Crystal, Space group, Functional, Remark, Highest optical phonon frequency at Γ [cm-1]
YMn2SiP, I4mm, MACE-MPA-0 (machine-learned potential), without LO-TO splitting, 328
Al4BInSb6, #156, r2SCAN meta-GGA, without LO-TO splitting, 545